r2SCAN+rVV10 run on C10H11N3O5 (P-1) finished: formation energy = -0.34 eV/atom
r2SCAN+U run on CuCoCrF6 (P-31c) finished: formation energy = -2.34 eV/atom
r2SCAN+rVV10 run on NiIrBi6 (C2/m) finished: formation energy = 0.00 eV/atom
DFT (r2SCAN) run on intermetallic Li4Pt2PbSn (P-4m2) finished: formation energy = -0.61 eV/atom
r2SCAN+rVV10 run on Pb2AcInTe4 (I-4m2) finished: formation energy = -0.84 eV/atom
r2SCAN+rVV10 run on Tl2CdTiO4 (Pmn21) finished: formation energy = -1.83 eV/atom
DFT (r2SCAN) run on intermetallic Au2InAl2 (P63/mmc) finished: formation energy = -0.39 eV/atom
r2SCAN+rVV10 run on C8H7Cl4N2O2 (P21/m) finished: formation energy = -0.28 eV/atom
DFT (r2SCAN) run on AgMg2Nb2O8 (P-1) finished: formation energy = -2.49 eV/atom
r2SCAN+U run on SrGd2Co2O7 (strontium gadolinium cobalt oxide) (P21) finished: formation energy = -2.62 eV/atom
DFT (r2SCAN) run on La4ON3 (Cmmm) finished: formation energy = -1.97 eV/atom
r2SCAN+rVV10 run on Fr2NaPuCl6 (Fm-3m) finished: formation energy = -2.41 eV/atom
DFT (r2SCAN) run on Ca2AlSi3 (calcium aluminum silicide) (Imm2) finished: formation energy = -0.42 eV/atom
DFT (r2SCAN) run on Hf4Ti2C3S3 (C2/c) finished: formation energy = -1.45 eV/atom
r2SCAN+rVV10 run on C16H10CrO6S (P21/m) finished: formation energy = -0.27 eV/atom
DFT (r2SCAN) run on intermetallic Mg4CrPd15 (P4/mmm) finished: formation energy = -0.40 eV/atom
r2SCAN+U+rVV10 run on CsTl2MoBr8 (cesium thallium molybdenum bromide) (P2/m) finished: formation energy = -0.94 eV/atom
DFT (r2SCAN) run on Sr2Pt4Al3Si (strontium platinum aluminum silicide) (P-4m2) finished: formation energy = -1.03 eV/atom
DFT (r2SCAN) run on Y3MnGaS7 (P63) finished: formation energy = -1.86 eV/atom
r2SCAN+rVV10 run on Li2SnI6 (lithium tin iodide) (P-31m) finished: formation energy = -0.82 eV/atom
DFT (r2SCAN) run on Sr2B5O9(OH)·H2O (P1) finished: formation energy = -2.51 eV/atom
DFT (r2SCAN) run on intermetallic La7Ir2Sn2 (Imm2) finished: formation energy = -0.71 eV/atom
r2SCAN+U run on Mg30ZnVO32 (magnesium zinc vanadium oxide) (P4/mmm) finished: formation energy = -2.97 eV/atom
DFT (r2SCAN) run on LaNi3PtB (P6/mmm) finished: formation energy = -0.56 eV/atom
DFT (r2SCAN) run on La3NiWO6S3 (P63/m) finished: formation energy = -2.66 eV/atom
DFT (r2SCAN) run on Sc6RuGe2 (scandium ruthenium germanide) (P-62m) finished: formation energy = -0.68 eV/atom
DFT (r2SCAN) run on V5Mn6Ge (Cmmm) finished: formation energy = -0.25 eV/atom
DFT (r2SCAN) run on intermetallic Ca4Mg3Al (P4/mmm) finished: formation energy = -0.11 eV/atom
r2SCAN+rVV10 run on C24H30Cl4N4O2 (P-1) finished: formation energy = -0.24 eV/atom
r2SCAN+U run on MnSn2O6 (manganese tin oxide) (P42/mnm) finished: formation energy = -1.89 eV/atom
r2SCAN+rVV10 run on Fr4K2BiSb (francium potassium bismuth antimonide) (P-6m2) finished: formation energy = -0.50 eV/atom
DFT (r2SCAN) run on intermetallic In2Ga5Sn2 (C2/m) finished: formation energy = 0.11 eV/atom